[r2SCAN+rVV10] bare Cu2O(111), Hf atom (bonded to 3 N and 5 C, and to O of the surface) of intact adsorbed HfCp(NMe2)3, coverage 0.81 per nm² (remark: another termination may be more stable; the surface is metastable, as it has a lower form; partly dissociated, with a bond stretched by over 18%): minimum bond distance r_min(Hf–N) = 2.05 angstrom, maximum Hf–N bond length = 2.45 angstrom, minimum bond distance r_min(Hf–C) = 2.49 angstrom, maximum Hf–C bond length = 2.56 angstrom, r(Hf_ads–O_surf) = 2.09 angstrom, vertical position with respect to the top non-H surface atom prior to adsorption = 2.1 angstrom
[r2SCAN+rVV10] SiO2 (amorphous, 4.1 surface F per nm²), Hf atom (bonded to 4 N, and to O of the surface) of intact adsorbed Hf(NEtMe)4, adsorbed at a surface density of 0.69 × 10¹⁴ per cm² (remark: one small patch, and a learned potential made the glass; the surface is metastable, as it has a lower form): minimum bond distance r_min(Hf–N) = 2.01 angstrom, maximum Hf–N bond length = 2.33 angstrom, r(Hf_ads–O_surf) = 2.26 angstrom, vertical position with respect to the top non-H surface atom prior to adsorption = 1.7 angstrom